Calculated properties

Calculations on Al3Ga8Zn2 (Cmmm) with r²SCAN yield a minimum Zn–Ga interatomic distance of 2.54 Å and a minimum Ga–Al interatomic distance of 2.68 Å.

Calculations on InAu5Ca4 (P4/mmm) with r²SCAN yield a minimum Au–In interatomic distance of 3.01 Å and a minimum Ca–Au interatomic distance of 3.09 Å.

Calculations on Pt9Si2Sb (P4/mmm) with r²SCAN yield a distance between nearest platinum atoms of 2.72 Å, a minimum Pt–Si interatomic distance of 2.72 Å and a minimum Pt–Sb interatomic distance of 2.80 Å.

With r²SCAN+U, we obtain for CoZnF5 (P2_1/c) a minimum Co–F interatomic distance of 1.84 Å and a minimum Zn–F interatomic distance of 1.91 Å.

With r²SCAN+U, we obtain for Zn2MnSbO6 (P21/m) a minimum Mn–O interatomic distance of 1.92 Å, a minimum Sb–O interatomic distance of 1.93 Å and a minimum Zn–O interatomic distance of 1.98 Å.

With r²SCAN, we obtain for Mn3P (Cmcm) a minimum Mn–P interatomic distance of 2.37 Å.

Calculations on AgSrSi (P-6m2) with r²SCAN yield a minimum Ag–Si interatomic distance of 2.53 Å and a minimum Sr–Ag interatomic distance of 3.40 Å.

Calculations on Mo2CaSrO8 (I-4m2) with r²SCAN yield a minimum Mo–O interatomic distance of 1.76 Å, a minimum Ca–O interatomic distance of 2.43 Å and a minimum Sr–O interatomic distance of 2.46 Å.

Calculations on Y2ScAg6 (C2/m) with r²SCAN yield a distance between nearest silver atoms of 2.89 Å, a minimum Sc–Ag interatomic distance of 2.96 Å and a minimum Y–Ag interatomic distance of 3.00 Å.

With r²SCAN, we obtain for MnPd9Ag2 (P4/mmm) a minimum Mn–Pd interatomic distance of 2.74 Å, a distance between nearest palladium atoms of 2.74 Å and a minimum Pd–Ag interatomic distance of 2.78 Å.

With r²SCAN, we obtain for NdAgP4O12 (P21/c) a minimum P–O interatomic distance of 1.48 Å, a minimum Nd–O interatomic distance of 2.40 Å and a minimum Ag–O interatomic distance of 2.47 Å.

With r²SCAN, we obtain for In3Pd2Sr (C2/m) a minimum Pd–In interatomic distance of 2.65 Å and a minimum Sr–Pd interatomic distance of 3.38 Å.

With r²SCAN+rVV10, we obtain for RhTl3F7 (P1) a minimum Rh–F interatomic distance of 1.90 Å and a minimum Tl–F interatomic distance of 2.33 Å.

Calculations on Pd3RhSi2 (Pmc2_1) with r²SCAN yield a minimum Pd–Si interatomic distance of 2.35 Å and a minimum Rh–Si interatomic distance of 2.42 Å.

Calculations on CoZrGe (Pnma) with r²SCAN yield a minimum Co–Ge interatomic distance of 2.40 Å and a minimum Zr–Co interatomic distance of 2.75 Å.

Calculations on AgP2Se6 (C2/c) with r²SCAN+rVV10 yield a minimum P–Se interatomic distance of 2.16 Å and a minimum Ag–Se interatomic distance of 2.58 Å.

With r²SCAN, we obtain for Pt2MgY (P4/mmm) a minimum Mg–Pt interatomic distance of 2.89 Å and a minimum Y–Pt interatomic distance of 2.89 Å.

Calculations on VRh4Zn3 (R-3m) with r²SCAN yield a minimum V–Rh interatomic distance of 2.52 Å and a minimum Rh–Zn interatomic distance of 2.56 Å.

With r²SCAN, we obtain for SnGa2Sc2 (P4/mbm) a distance between nearest gallium atoms of 2.44 Å, a minimum Ga–Sn interatomic distance of 2.75 Å and a minimum Sc–Ga interatomic distance of 2.87 Å.

Calculations on NiFeNb6 (Pm-3) with r²SCAN yield a distance between nearest niobium atoms of 2.53 Å, a minimum Nb–Fe interatomic distance of 2.84 Å and a minimum Nb–Ni interatomic distance of 2.85 Å.

With r²SCAN, we obtain for PuCdSr2O6 (P2_1/c) a minimum Pu–O interatomic distance of 2.05 Å, a minimum Cd–O interatomic distance of 2.28 Å and a minimum Sr–O interatomic distance of 2.49 Å.

With r²SCAN+rVV10, we obtain for LaCsGeI6 (P312) a minimum Ge–I interatomic distance of 3.01 Å, a minimum La–I interatomic distance of 3.17 Å and a minimum Cs–I interatomic distance of 3.75 Å.

Calculations on CrPoBr (P3m1) with r²SCAN+rVV10 yield a minimum Cr–Br interatomic distance of 2.67 Å and a minimum Cr–Po interatomic distance of 2.77 Å.

Calculations on ZnCo2V (P4/mmm) with r²SCAN yield a minimum V–Co interatomic distance of 2.44 Å and a minimum Co–Zn interatomic distance of 2.53 Å.

With r²SCAN, we obtain for Na2GeTeS4 (I-4) a minimum Ge–S interatomic distance of 2.24 Å, a minimum Te–S interatomic distance of 2.72 Å and a minimum Na–S interatomic distance of 2.75 Å.

With r²SCAN+rVV10, we obtain for Rb3LaHo2Se6 (C2/m) a minimum Ho–Se interatomic distance of 2.88 Å, a minimum La–Se interatomic distance of 3.00 Å and a minimum Rb–Se interatomic distance of 3.35 Å.

Calculations on RhCuAgO4 (Imma) with r²SCAN+U yield a minimum Cu–O interatomic distance of 1.94 Å, a minimum Rh–O interatomic distance of 1.97 Å and a minimum Ag–O interatomic distance of 2.18 Å.

Calculations on TbSmNBr3 (C2/m) with r²SCAN+rVV10 yield a minimum Tb–N interatomic distance of 2.24 Å, a minimum Sm–N interatomic distance of 2.36 Å, a minimum Tb–Br interatomic distance of 2.90 Å and a minimum Sm–Br interatomic distance of 2.97 Å.

Calculations on AlInCo2Fe2Ti2 (P-4m2) with r²SCAN yield a minimum Co–Al interatomic distance of 2.55 Å, a minimum Ti–Co interatomic distance of 2.55 Å, a minimum Ti–Fe interatomic distance of 2.56 Å and a minimum Fe–In interatomic distance of 2.63 Å.

Calculations on Al2GaCsI8 (R-3) with r²SCAN+rVV10 yield a minimum Al–I interatomic distance of 2.54 Å, a minimum Ga–I interatomic distance of 3.26 Å and a minimum Cs–I interatomic distance of 4.10 Å.

With r²SCAN+rVV10, we obtain for Bi2PdBa4Sb2 (C2/m) a minimum Pd–Sb interatomic distance of 2.63 Å, a distance between nearest bismuth atoms of 3.13 Å and a minimum Ba–Pd interatomic distance of 3.29 Å.

With r²SCAN+U, we obtain for TiMnTeO6 (P-31c) a minimum Te–O interatomic distance of 1.93 Å, a minimum Ti–O interatomic distance of 1.97 Å and a minimum Mn–O interatomic distance of 2.24 Å.